{"formula": "monoclinic ordered WSe₀.₅S₀.₅Te", "sg": "#6", "xc": "r2SCAN+rVV10", "hole effective mass (harmonic mean over directions) [m_0]": 0.851, "highest zone-center phonon frequency of the computed cell [cm⁻¹]": 376.6, "mixing energy relative to WSTe and WSeTe in the R3m structure [meV/atom]": -2.557}
{"formula": "cubic ZrBaO₃", "sg": "#221", "lab value": "static permittivity 43 (ceramic, at 1 MHz)", "xc": "r2SCAN+D3(BJ)-ATM", "static dielectric constant": 51.6}
{"formula": "tetragonal InPtRh₂", "sg": "#139", "xc": "LDA", "mean atomic volume [Å³ per atom]": 14.9}
{"formula": "tetragonal FeMn₂Ta₃", "sg": "#123", "case": "keeping the V₃Mn₂Fe lattice", "xc": "r²SCAN", "density of states N(E) averaged over approximately EF ± 0.2 eV [states/eV per atom]": 0.495, "spin polarisation near the Fermi level [%]": 54.74, "maximum atom-resolved spin moment [Bohr magnetons]": 1.238}
{"formula": "Mo3WSe12", "sg": "R-3", "xc": "GGA-PBEsol", "bulk modulus [GPa]": 94}
{"formula": "monoclinic CsGeFBr₂", "sg": "#11", "xc": "r2SCANh+SOC", "mean atomic volume [Å³ per atom]": 30.2}
{"formula": "CsCuSe", "sg": "Cmcm", "xc": "MACE-MPA-0 (machine-learned potential)", "remark": "doubtful: the cell is unstable against strain in DFT", "GH [GPa]": 4.35, "Hill Young's modulus EH [GPa]": 11.75, "Hill-averaged Poisson ratio": 0.350, "longitudinal wave velocity of the polycrystalline aggregate [km/s]": 2.338, "transverse wave speed cT in a polycrystalline solid [km/s]": 1.124, "ΘD (elastic) [K]": 106.4}
{"formula": "tetragonal Pd₂V₃", "sg": "#139", "xc": "PET-MAD-S 1.6 (machine-learned potential)", "formation energy from the elements [eV atom⁻¹]": -0.22}
{"formula": "La2FeCoO6", "sg": "R-3", "xc": "HISS", "mean atomic volume [Å³ per atom]": 11.3}
{"formula": "wurtzite-kesterite SnZnAg₂S₄", "case": "(001) plane strained biaxially by +0.75%", "xc": "LDA", "calculated lowest direct band-gap energy E_dir [eV]": 0.503}
{"formula": "yuanjiangite (SnAu)", "case": "-0.5% [112̄0] uniaxial strain", "xc": "GGA-PBEsol", "remark": "doubtful: the k-mesh, or the interpolation on it, may be too coarse", "energy relative to the unstrained structure [meV/atom]": 0.012, "uniaxial stress (tension positive) [GPa]": -0.099}
{"formula": "hexagonal Y₄C₂SbP", "sg": "#187", "xc": "HSE06", "mean atomic volume [Å³ per atom]": 20.9}
{"formula": "trigonal Co₂SiGe₂", "sg": "#164", "xc": "r²SCAN", "softest optical mode frequency at q = 0 (negative if unstable) [cm⁻¹]": 147.1}
{"formula": "trigonal InCaSiH", "sg": "#156", "xc": "HISS", "remark": "without LO-TO splitting", "highest optical phonon frequency at Γ [cm⁻¹]": 1196}
{"formula": "rhombohedral RbBrF₂", "sg": "#166", "xc": "r2SCAN+D3(BJ)", "softest optical mode frequency at q = 0 (negative if unstable) [cm⁻¹]": 67.43, "mean high-frequency relative permittivity": 2.133, "n∞ (orientational average)": 1.460, "linear birefringence (e-ray index minus o-ray index)": 0.204}
{"formula": "rhombohedral MoLa₆O₁₂", "sg": "#148", "case": "at 8 gigapascals", "xc": "PET-MAD-S 1.6 (machine-learned potential)", "mean atomic volume [Å³ per atom]": 15.0}